First-principles data

MgSiO3 (magnesium metasilicate) (C2/m), neutral Si monovacancy (V_{Si}), 30-atom host supercell | PBEsol (remark: doubtful) | net spin moment of the cell 2 μB
TiTaAlC (P-3m1), neutral Ta monovacancy (V_{Ta}), 32-atom cell, μi = μi(pure element) | SevenNet-l3i5 (machine-learned potential) | defect formation energy 3.19 eV
GeSi3C3Sn (P3m1) | PBE+D3(BJ) | density of states within about 0.4 eV of the Fermi level 0.140 states/eV per atom
PtAu (P-6m2) | optB86b-vdW | density of states within about 0.4 eV of the Fermi level 0.583 states/eV per atom
NbW2CrP2 (P4mm), (110) surface, 9.0 Å film | r2SCAN (remark: doubtful: it includes the strain energy of another functional's geometry) | surface energy 1.65 J/m2
BiSbSTe2 (Cm) | MACE-MPA-0 (machine-learned potential) | energy of formation -0.23 eV/atom
rock-salt muriate of potash | HSE06@PBE | calculated widest gap near the Fermi level 6.335 eV | calculated gap between filled and empty levels 6.335 eV; vs experiment: band gap = 8.7 eV (single crystal, direct)
γ-Si3N4 (Fd-3m), Al substituting for Si (6-fold site), 1 in 12 | MACE-MPA-0 (machine-learned potential) | substitution energy -0.40 eV
ordered Sn0.25Si0.75C (P-43m) | LDA | Vickers hardness (empirical estimate) 22.98 GPa | longitudinal speed of sound in a polycrystal 9.426 km/s | transverse speed of sound in a polycrystal 5.771 km/s | elastic Debye temperature 842.7 K
Au3Y3SeS5 (R3) | PBE | energy of formation -1.09 eV/atom
Si2CGe (Pmn21) | optB88-vdW | density of states within about 0.2 eV of the Fermi level 0.176 states/eV per atom
RuIr6 (C2/m), neutral Ir monovacancy (V_{Ir}) (next to 9 Ir and 3 Ru), supercell size: 28 atoms, chemical potential limit: Ru-rich | PW91 (remark: doubtful: it includes the strain energy of another functional's geometry) | defect formation energy 1.93 eV